First-principles data

- monoclinic SnHfO$_{4}$ [C2/c], -0.75% (100) biaxial strain: DD-r²SCANH calculated electronic band gap 5.95 eV